First-principles data

* Ni$_4$AuGa$_3$ (P4/mmm), Ni$_{\mathrm{Ga}}^{0}$ center (site 2 of 3), 32-atom cell: DFT (r2SCAN) density of states within about 0.4 eV of the Fermi energy 0.555 states/eV per atom
* TiNi2CuAl2 (Amm2), (010) surface, 4.2 Å film: MACE-MPA-0 (machine-learned potential) surface energy σ 1.44 J/m2